Simulation summary

| compound | space group | functional | volume [A^3/atom] |
|---|---|---|---|
| hexagonal SnC | P63/mmc | optB86b-vdW | 22.7 |